- trigonal Al2Cu3Hf2Ni(11-20) surface (space group #156), thickness t = 6.2 Å: DFT (r2SCAN) surface energy 2.08 J m⁻²